DFT results

Compound, Symmetry, System, Theory, Remark, Result
intermetallic SrZrAu2, "P4/mmm, #123", lattice parameters set to SrZrPt2 values, DFT (r2SCAN), -, "average nearest-neighbour interatomic distance 2.962 Å; ⟨d_NN⟩ (Au site, 5-fold coordination) 2.901 Å"
scandium palladium phosphide (ScPdP), "F-43m, #216", -, hybrid DFT (HSE06), -, theoretical lowest direct bandgap 1.480 eV
intermetallic CaYIr2Rh2, "Imm2, #44", -, WC, doubtful: it includes the strain energy of another functional's geometry, CaYIr4–CaYRh4 mixing energy (F-43m endmembers as reference) -10.12 meV/atom
kesterite Cu2ZnGeTe4, -, "ε_[100] = +2%, uniaxial", r2SCAN+D3(BJ)-ATM, -, "total energy per atom referenced to zero strain 1.612 meV/atom; σ (uniaxial, tension positive) 0.982 GPa"
indium gallium aluminum phosphide (InGaAlP3), "Cm, #8", -, AM05, -, formation enthalpy -0.37 eV/atom
intermetallic MnNi2Zn4, "R-3m, #166", -, DFT (PBEsol), -, wavenumber of the lowest-lying optical phonon at the Brillouin zone centre (negative if imaginary) 72.77 cm-1
PbTl2Se2O8, "R-3m, #166", -, SevenNet-l3i5 (machine-learned potential), without LO-TO splitting, highest phonon wavenumber at q = 0 (without LO–TO splitting) 814 cm-1
In5NP2As2, "R3m, #160", -, MACE-MPA-0 (machine-learned potential), without LO-TO splitting, highest phonon wavenumber at q = 0 (without LO–TO splitting) 515 cm-1
ScIn2N3, P3m1, -, WC, doubtful, orientationally averaged effective hole mass (harmonic average) 0.693 mₑ
RuNO2F6, Cmmm, -, HSE06+D3(BJ), doubtful, CBM effective mass 5.94 mₑ
3R-MoSe2, "R3m, #160", -1.2% (0001) biaxial strain, CHGNet 0.3.0+D3(BJ) (machine-learned potential), -, volume 19.5 Å³/atom
CsRbPdH2, R3m, -, DFT (PBEsol), -, formation enthalpy -0.24 eV/atom
Mn2Co3Tl, Cmmm, -, BEEF-vdW, -, density of states N(E) averaged over approximately E_F ± 0.2 eV 1.044 states/eV per atom; spin polarization P close to the Fermi level -1.90 %; maximum site-projected spin moment 3.109 μ_B
KNa2Au3SbP, R3m, -, rev-vdW-DF2, doubtful: the gap is so narrow that the bands may be crossed or inverted, theoretical energy gap 0.08 eV
hafnium tin platinum selenide (HfSnPtSe6), "R3, #146", "(0001) plane strained biaxially by +2.4%, remaining dimensions unchanged", PET-OMat-S+D3(BJ) (machine-learned potential), -, wavenumber of the lowest-lying optical phonon at the Brillouin zone centre (negative if imaginary) 41.62 cm-1
Mo4Pt, R-3m, -, DFT (r2SCAN), -, ab-plane electron-phonon resistivity at 300 K 30.63 uOhm cm; phonon resistivity ρ_ph parallel to c at T = 300 K 21.68 uOhm cm; electron-phonon mass enhancement parameter λ 0.537; electronic mean free path at T = 300 K 4.391 nm
CdHg3S2Te2, R3m, -, vdW-DF2, -, volume 34.9 Å³/atom
intermetallic YV2Ga2, "I4/mmm, #139", pressurized to 5 GPa, HISS, without LO-TO splitting, highest phonon wavenumber at q = 0 (without LO–TO splitting) 294 cm-1
magnesium silver tin selenide (MgAg2SnSe4), "I-4, #82", -, hybrid DFT (HSE06), -, theoretical energy gap 1.19 eV
MgZn2Cd3Se3Te3, Cm, -, hybrid DFT (HSE06), -, formation enthalpy -0.73 eV/atom
lead tin selenide (Pb5SnSe6), "P-3m1, #164", -, DFT (r2SCAN), -, volume 29.1 Å³/atom
intermetallic Zr2MoPd, "P4/mmm, #123", -, vdW-DF3-opt1, -, volume 18.1 Å³/atom
lanthanum silver oxide (La2Ag2O5), "C2/m, #12", -, hybrid DFT (HSE06), -, volume 15.2 Å³/atom
intermetallic CoPdAgIn, "Pmmm, #47", -, vdW-DF-C09, doubtful: it relaxed to a cell whose proportions differ from the given one's by over 8%, volume 15.4 Å³/atom
GaAl4P5, I-4, +1% biaxial strain in the (110) plane, DFT (PBEsol), -, ε_s 11.0
intermetallic LiRuGa2, "Fm-3m, #225", -, SG4, -, "density of states N(E) averaged over approximately E_F ± 0.2 eV 0.415 states/eV per atom; average v_F 7.091 10⁵ m/s; intraband plasma frequency ω_p (isotropic average) 6.621 eV; product of resistivity and electron mean free path, averaged over directions 8.620 10⁻¹⁶ Ω m²"
NaMgCuSe2, P2/c, -, DFT (r2SCAN), doubtful, orientationally averaged effective hole mass (harmonic average) 0.957 mₑ
intermetallic CrMoCo8, "P4/m, #83", -, BEEF-vdW, doubtful, volume 11.4 Å³/atom
intermetallic Mg3Zr4Al, "P4/mmm, #123", -, hybrid DFT (HSE06), -, formation enthalpy -0.03 eV/atom
In3AlSb2As2, R3m, -, optB88-vdW, doubtful: it includes the strain energy of another functional's geometry, formation enthalpy -0.17 eV/atom
copper zinc bromide (Cu2ZnBr4), "P-42m, #111", -, GFN1-xTB (tight binding), -, volume 27.0 Å³/atom
ordered Mg0.4Zn0.6Se0.8Te0.2, "Imm2, #44", -, DFT (PBEsol), -, formation enthalpy -0.80 eV/atom